| Compound | Symmetry | Theory | D(E) averaged from about 0.2 eV below to about 0.2 eV above EF [states/eV per atom] | Mean Fermi speed [10⁵ m/s] |
|---|---|---|---|---|
| AuAgSb | No. 216 | r2SCAN | 0.335 | 9.779 |